DFT results

the lithium selenide LiSe8 [#5] was studied in r2SCAN meta-GGA, where its density of states within about 0.2 eV of the Fermi level equals 0.222 states/eV per atom.
ScZrRuPt [F-43m] (+2% biaxial strain in the (001) plane) was studied in r2SCAN meta-GGA, where its density of states within about 0.2 eV of the Fermi level equals 0.593 states/eV per atom, its mean Fermi velocity equals 5.129 10⁵ m/s and its mean in-plane stress, positive in tension equals 1.565 GPa.
Within r2SCAN meta-GGA, the zirconium tungsten nitride Zr2W3N5 [#187] (constrained to the Ti2W3N5 lattice) is found to have a density of states within about 0.2 eV of the Fermi level of 0.252 states/eV per atom.
the tantalum tungsten molybdenum carbide Ta2WMoC4 [#156] was studied in DFT-LDA, where its density of states within about 0.2 eV of the Fermi level equals 0.635 states/eV per atom.
Within r2SCAN meta-GGA, the Mo-Cu compound Mo3Cu2 [#139] is found to have a density of states within about 0.2 eV of the Fermi level of 0.827 states/eV per atom.
the niobium zirconium carbide NbZrC [#156] was studied in GGA-PBEsol, where its density of states within about 0.2 eV of the Fermi level equals 0.953 states/eV per atom, its mean Fermi velocity equals 2.857 10⁵ m/s, its Drude plasma energy (mean over directions) equals 4.168 eV, its Drude plasma energy (in the basal plane) equals 4.362 eV, its Drude plasma energy (along c) equals 3.748 eV and its resistivity times mean free path, ρλ (mean over directions) equals 9.355 10⁻¹⁶ Ω m².
the Cu-Al compound CuAl4 [#166] (constrained to the AgAl4 lattice) was studied in HSE06 hybrid DFT, where its density of states within about 0.2 eV of the Fermi level equals 0.317 states/eV per atom.
the Au-Ag compound AuAg [#166] was studied in HISS, where its density of states within about 0.2 eV of the Fermi level equals 0.225 states/eV per atom and its mean Fermi velocity equals 16.29 10⁵ m/s.